First-principles data

Task: estimate the PBEsol ΔSCF on r²SCAN+rVV10 geometries result for a C atom (in C9H21O3Ti; bonded to 3 H and C; one of 6 alike) of the adsorbed product of the step O-H* + Ti(OiPr)4 → O-Ti(OiPr)3* + iPrOH on monoclinic HfO2(001) hydroxylated to 7.6 bridged OH groups/nm² (surface concentration Γ = 0.95 nm⁻²) (remark: its lab check passed, but had no case like this; the product may have lower forms).
Answer: C 1s core ionization energy (relative to the vacuum level of the surface with no adsorbate, calibrated using one experimental peak) 289.76 eV

Task: estimate the PBEsol ΔSCF on r²SCAN+rVV10 geometries result for a C atom (in C8H18N2Ni; bonded to 3 H and C; C-C 1.52 Å; one of 4 alike) of the adsorbed product of the step Si-H* + Ni(iPr-amd)2 → Si-Ni(iPr-amd)* + HiPr-amd (iPr-amd = N,N'-diisopropylacetamidinato) on Si(100)-(2×1), with one H on each dimer atom (coverage 0.85 per nm²) (remark: its lab check passed, but had no case like this; the product may have lower forms).
Answer: C 1s core ionization energy (relative to the vacuum level of the surface with no adsorbate, calibrated using one experimental peak) 289.53 eV

Q: What does HSE06 ΔSCF on r²SCAN+rVV10 geometries give for a C atom (in C2H6O3P; bonded to 3 H and O; one of 2 alike) of the adsorbed product of the step O-H* + PO(OMe)3 → O-PO(OMe)2* + MeOH on silanol-terminated SiO2 (α-cristobalite, (101) face) with 4.9 single ≡Si–OH sites per nm² (surface concentration Γ = 0.61 nm⁻²) (remark: its lab check passed, but had no case like this; the product may have lower forms)?
A: The C 1s core ionization energy (relative to the vacuum level of the surface with no adsorbate, calibrated using one experimental peak) is 292.59 eV.

Q: What does r²SCAN ΔSCF on r²SCAN+rVV10 geometries give for a C atom (bonded to 2 H and C, and to 2 W of the surface) of intact adsorbed C2H4 on clean (110) surface of tungsten (surface concentration Γ = 0.88 nm⁻²) (remark: its lab check passed, but had no case like this)?
A: The E_B(C 1s) (E_F = 0, calibrated to one experimental line) is 284.09 eV.

Q: What does r²SCAN ΔSCF on r²SCAN+rVV10 geometries give for a C atom (bonded to 3 H and N; one of 6 alike) of intact adsorbed SiH(NMe2)3 on β-Si3N4 (0001) surface without adsorbates (surface concentration Γ = 0.67 nm⁻²) (remark: its lab check passed, but had no case like this; the surface is metastable, as it has a lower form; at best metastable, as a reacted form is lower)?
A: The C 1s core ionization energy (relative to the vacuum level of the surface with no adsorbate, calibrated using one experimental peak) is 291.61 eV.

Task: estimate the RPBE ΔSCF on r²SCAN+rVV10 geometries result for a C atom (bonded to 3 H and O) of intact adsorbed Hf(MeCp)2Me(OMe) on clean (110) surface of molybdenum (surface concentration Γ = 0.65 nm⁻²) (remark: its lab check passed, but had no case like this; partly dissociated, with a bond stretched by over 18%; at best metastable, as a reacted form is lower).
Answer: E_B(C 1s) (E_F = 0, calibrated to one experimental line) 286.39 eV